DFT results

DFT-r2SCAN predicts that a neutral Si vacancy in monoclinic Cu2SiS3 (Cc) (Si-rich) (remark: ends as Cu on Si's site beside a vacancy of Cu) has an E_f of 2.0 eV.
DFT-r2SCAN predicts that a neutral Sn vacancy in Cu2ZrSn (P63/mmc) (Sn-rich) (remark: ends as Cu on Sn's site, 4.2 Å from a vacancy of Cu) has an E_f of 0.8 eV.
DFT-r2SCAN predicts that a neutral Gd vacancy in cubic Laves phase GdMg2 (Gd-rich) (remark: ends as Mg on Gd's site beside a vacancy of Mg) has an E_f of 1.7 eV.
DFT-r2SCAN gives a neutral Au vacancy in HfRhPdAu (No. 47) (Au-rich) (remark: ends as Pd on Au's site beside a vacancy of Pd) an E_f of 1.4 eV.